With LDA, we obtain for YHf2Co3 (space group P4/mmm) (remark: doubtful) a density of states within about 0.2 eV of the Fermi level of 1.031 states/eV per atom and a largest spin moment on one atom of 0.000 μB. Calculations on WNb2S3Se3 (space group P3m1) with r2SCAN+rVV10 yield a density of states within about 0.2 eV of the Fermi level of 0.534 states/eV per atom. With r2SCAN-L, we obtain for W3Pt (space group Pm-3n) a density of states within about 0.2 eV of the Fermi level of 0.932 states/eV per atom. With r2SCAN, we obtain for Mn3Fe3PtCo (space group P4mm) (+1.5% biaxial strain in the (001) plane, other dimensions held) a density of states within about 0.2 eV of the Fermi level of 0.797 states/eV per atom, a spin polarisation near the Fermi level of -10.21 % and a largest spin moment on one atom of 3.192 μB. With r2SCAN, we obtain for HfRh4Cu2Si (space group P4/mmm) a density of states within about 0.2 eV of the Fermi level of 0.517 states/eV per atom, a shear modulus (Hill average) of 78.24 GPa, a Young's modulus (Hill average) of 210.1 GPa, an elastic constant C11 of 327.0 GPa, an elastic constant C12 of 135.7 GPa and an elastic constant C13 of 203.3 GPa. Calculations on NiRhAl2 (space group Fm-3m) with GAM yield a density of states within about 0.2 eV of the Fermi level of 0.628 states/eV per atom, a mean Fermi velocity of 4.712 10⁵ m/s, a shear modulus (Hill average) of 66.04 GPa, a Young's modulus (Hill average) of 175.0 GPa, an elastic constant C11 of 199.0 GPa and an elastic constant C12 of 150.6 GPa. Calculations on CuZnF5 (space group C2/m) (on the lattice of CuHgF5) with r2SCAN yield a density of states within about 0.2 eV of the Fermi level of 0.207 states/eV per atom, a spin polarisation near the Fermi level of 36.83 % and a largest spin moment on one atom of 1.126 μB. Calculations on β-diniobium carbide (+3.38% shear strain between [11-20] and [1-100]) with r2SCAN yield a density of states within about 0.2 eV of the Fermi level of 0.403 states/eV per atom, an energy relative to the unstrained cell of 6.024 meV/atom and a shear stress of 4.021 GPa. Calculations on Cd2WNbN4 (space group P-6m2) with LDA yield a density of states within about 0.2 eV of the Fermi level of 0.358 states/eV per atom. With HSE06, we obtain for Co2AlCu (space group P4mm) a density of states within about 0.2 eV of the Fermi level of 0.319 states/eV per atom, a spin polarisation near the Fermi level of -28.13 % and a largest spin moment on one atom of 2.165 μB. With AM05, we obtain for RuGe (space group P6/mmm) (on the lattice of FeGe) a density of states within about 0.2 eV of the Fermi level of 1.269 states/eV per atom, a spin polarisation near the Fermi level of -5.51 % and a largest spin moment on one atom of 0.257 μB. Calculations on Re2Ir3Zn (space group P4/mmm) with r2SCAN yield a density of states within about 0.2 eV of the Fermi level of 0.647 states/eV per atom. With PBEsol, we obtain for Nb2MnIn (space group P4/mmm) (-1.5% biaxial strain in the (001) plane) a density of states within about 0.2 eV of the Fermi level of 0.763 states/eV per atom, a mean Fermi velocity of 3.405 10⁵ m/s, an energy relative to the unstrained cell of 8.715 meV/atom and a mean in-plane stress, positive in tension of -5.459 GPa. Calculations on CaFe2BiO6 (space group R3) (spins ferromagnetic) with MS-B86bl yield a density of states within about 0.2 eV of the Fermi level of 0.333 states/eV per atom, a spin polarisation near the Fermi level of -25.66 % and a largest spin moment on one atom of 3.568 μB. With r2SCAN+D3(BJ), we obtain for Mg5Zr4 (space group I4/mmm) (+2% biaxial strain in the (110) plane) a density of states within about 0.2 eV of the Fermi level of 0.618 states/eV per atom, an energy relative to the unstrained cell of 4.878 meV/atom and a mean in-plane stress, positive in tension of 1.693 GPa. Calculations on HfTiMo2N2 (space group Pm) (+4.5% shear strain between [001] and [010]) with HSE06 yield a density of states within about 0.2 eV of the Fermi level of 0.319 states/eV per atom. Calculations on CrCo3S4 (space group P-43m) (+1% biaxial strain in the (001) plane) with v2-sregTM (remark: doubtful: the average over energy may be far from the value at the Fermi level itself, and can even change the other way) yield a density of states within about 0.2 eV of the Fermi level of 0.895 states/eV per atom. Calculations on Ni3Au2Zn3 (space group P-4m2) (-0.75% uniaxial strain along [001]) with r2SCAN yield a density of states within about 0.2 eV of the Fermi level of 0.365 states/eV per atom, an energy relative to the unstrained cell of 0.161 meV/atom and a uniaxial stress, positive in tension of -0.666 GPa. Calculations on Mn2Ni2Au (space group P4/mbm) (on the lattice of Ti2Ni2Au) with r2SCAN yield a density of states within about 0.2 eV of the Fermi level of 0.500 states/eV per atom, a spin polarisation near the Fermi level of -33.15 % and a largest spin moment on one atom of 3.866 μB. Calculations on Nb4Mo3Ru (space group Pmmm) with r2SCAN yield a density of states within about 0.2 eV of the Fermi level of 0.561 states/eV per atom. With vdW-DF-cx, we obtain for Ni5Ag2Sn (space group I4/mmm) (on the lattice of Ni5Cu2Sn) a density of states within about 0.2 eV of the Fermi level of 0.879 states/eV per atom. Calculations on Mn3Ir4Ga (space group Pmmm) with PBEsol (remark: doubtful) yield a density of states within about 0.2 eV of the Fermi level of 0.592 states/eV per atom, a spin polarisation near the Fermi level of 0.32 %, a shear modulus (Hill average) of 135.3 GPa, a Young's modulus (Hill average) of 345.1 GPa, a largest spin moment on one atom of 2.885 μB and a Poisson's ratio (Hill average) of 0.275. With r2SCAN, we obtain for LuRh2Ni (space group P4/mmm) (on the lattice of LuPt2Ni) a density of states within about 0.2 eV of the Fermi level of 0.979 states/eV per atom, a mean Fermi velocity of 3.424 10⁵ m/s, a spin polarisation near the Fermi level of -15.77 % and a largest spin moment on one atom of 0.715 μB. With mBEEF, we obtain for Mo4CrMn3 (space group P4/mmm) (+2% biaxial strain in the (001) plane) (remark: doubtful) a density of states within about 0.2 eV of the Fermi level of 0.914 states/eV per atom, a spin polarisation near the Fermi level of 37.41 % and a largest spin moment on one atom of 2.934 μB.